formula	space group	case	functional	remark	result
diamond-cubic Ge	Fd-3m, no. 227	chromium on a lattice site, total magnetization (μB): 2 for q = 0, 3 for q = -1	HSE06 + one-dimensional multiphonon theory	may be a broken-symmetry spin state; the carrier changes its orbital on the way; from an extrapolated curve; other routes probably dominate; such values missed their lab check badly, and real capture can be far faster	direct multiphonon capture cross-section at 300 K (electron capture at charge 0) 1.2e-18 cm²; direct multiphonon capture cross-section at 150 K (electron capture at charge 0) 7.7e-21 cm²; direct multiphonon capture cross-section at 450 K (electron capture at charge 0) 8.8e-18 cm²; direct multiphonon capture coefficient at 300 K (electron capture at charge 0) 2.9e-11 cm³/s; activation energy of the capture cross-section near 300 K (electron capture at charge 0) 0.15 eV
monoclinic HfO2	-	arsenic dopant on an oxygen site, O sublattice position coordinated by 4 Hf atoms, mean separation 2.20 Å, total spin magnetization 0 μB (charge state +5), 1 μB (charge state +4), metastable state of the +5 defect	DD-r²SCAN + one-dimensional multiphonon theory with HSE06 coupling	it has rearranged away from the named sites; one charge is never the lowest (negative U); an unsure charge correction; from an extrapolated curve; other routes probably dominate; such values missed their lab check badly, and real capture can be far faster	direct multiphonon capture cross-section at 300 K (electron capture at charge +5) 5.2e-19 cm²
wurtzite AlN	P63mc, no. 186	complex of the aluminum vacancy and an yttrium dopant on an aluminum site, μ_tot(q = -1) = 2 μB, μ_tot(q = -2) = 1 μB, q = -2 in a metastable atomic configuration	r²SCAN + one-dimensional multiphonon theory with HSE06 coupling	from an extrapolated curve; other routes probably dominate; such values missed their lab check badly, and real capture can be far faster	direct multiphonon capture cross-section at 300 K (hole capture at charge -2) 2.4e-20 cm²
beta-Ga2O3	C2/m, no. 12	carbon in an interstitial position, μ_tot(q = +1) = 1 μB, μ_tot(q = 0) = 0 μB, q = +1 in a metastable atomic configuration	r²SCAN + one-dimensional multiphonon theory with HSE06 coupling	one charge is never the lowest (negative U); other routes probably dominate; such values missed their lab check badly, and real capture can be far faster	direct multiphonon capture cross-section at 300 K (electron capture at charge +1) 1.4e-16 cm²
β-Si3N4	P63/m	interstitial H, net spin 1 μB at charge 0 and 0 μB at charge -1, in a metastable form at charge 0	HSE06 + one-dimensional multiphonon theory	one charge is never the lowest (negative U); from an extrapolated curve; near or past the s-wave limit, so it only shows fast capture; such values missed their lab check badly, and real capture can be far faster	direct multiphonon capture cross-section at 300 K (hole capture at charge -1) 1.5e-13 cm²; direct multiphonon capture cross-section at 150 K (hole capture at charge -1) 2.7e-13 cm²; direct multiphonon capture cross-section at 450 K (hole capture at charge -1) 1.1e-13 cm²; direct multiphonon capture coefficient at 300 K (hole capture at charge -1) 1.7e-06 cm³/s; activation energy of the capture cross-section near 300 K (hole capture at charge -1) -0.02 eV
diamond cubic Si	-	hydrogen in an interstitial position, μ_tot(q = 0) = 1 μB, μ_tot(q = -1) = 0 μB, q = 0 in a metastable atomic configuration	r²SCAN + one-dimensional multiphonon theory with HSE06 coupling	one charge is never the lowest (negative U); from an extrapolated curve; other routes probably dominate; such values missed their lab check badly, and real capture can be far faster	direct multiphonon capture cross-section at 300 K (hole capture at charge -1) 3.1e-14 cm²
alpha-GaN	-	tungsten dopant on a gallium site, total magnetization (μB): 0 for q = +3, 1 for q = +2	DD-r²SCAN + one-dimensional multiphonon theory with HSE06 coupling	from an extrapolated curve; other routes probably dominate; depends on where the coupling is taken; such values missed their lab check badly, and real capture can be far faster	direct multiphonon capture cross-section at 300 K (electron capture at charge +3) 3.5e-21 cm²
4H-SiC	P63mc, no. 186	molybdenum in an interstitial position, total magnetization (μB): 1 for q = +1, 0 for q = 0	HISS + one-dimensional multiphonon theory with HSE06 coupling	other routes probably dominate; depends on where the coupling is taken; such values missed their lab check badly, and real capture can be far faster	direct multiphonon capture cross-section at 300 K (electron capture at charge +1) 9.8e-21 cm²
monoclinic ZrO2	P21/c, no. 14	lithium dopant on a zirconium site, total magnetization (μB): 1 for q = 0, 0 for q = -1	HISS + one-dimensional multiphonon theory with HSE06 coupling	such values missed their lab check badly, and real capture can be far faster	direct multiphonon capture cross-section at 300 K (electron capture at charge 0) 4.8e-24 cm²
InGaZnO4	P2/m	Mg on Zn's site next to a vacancy of O, with its cations ordered, on the O site with 3 In + 1 Zn neighbours at a mean 2.12 Å, net spin 1 μB at charge +1 and 0 μB at charge 0, in a metastable form at charge 0	HSE06 + one-dimensional multiphonon theory	one charge is never the lowest (negative U); the pair isn't bound at some charges; such values missed their lab check badly, and real capture can be far faster	direct multiphonon capture cross-section at 300 K (hole capture at charge 0) 1.5e-23 cm²; direct multiphonon capture cross-section at 450 K (hole capture at charge 0) 3.4e-22 cm²; direct multiphonon capture coefficient at 300 K (hole capture at charge 0) 1.3e-16 cm³/s; activation energy of the capture cross-section near 300 K (hole capture at charge 0) 0.18 eV
α-quartz SiO2	P3221, no. 154	magnesium dopant on a silicon site, total magnetization (μB): 1 for q = -1, 0 for q = -2	HISS + one-dimensional multiphonon theory with HSE06 coupling	the carrier changes its orbital on the way; from an extrapolated curve; other routes probably dominate; such values missed their lab check badly, and real capture can be far faster	direct multiphonon capture cross-section at 300 K (hole capture at charge -2) 5.2e-21 cm²
α-Al2O3	R-3c, no. 167	ruthenium dopant on an aluminum site, total magnetization (μB): 2 for q = +1, 1 for q = 0	r²SCAN + one-dimensional multiphonon theory with HSE06 coupling	from an extrapolated curve; depends on where the coupling is taken; such values missed their lab check badly, and real capture can be far faster	direct multiphonon capture cross-section at 300 K (hole capture at charge 0) 7.4e-19 cm²